Within DFT (r2SCAN), the (24-1) monoclinic La2SnTe surface [C2/c] is found to have a work function of 3.56 eV.
Within r²SCAN+rVV10, the (113) surface of ScZn2Ge [P4/mmm] is found to have a work function of 3.77 eV.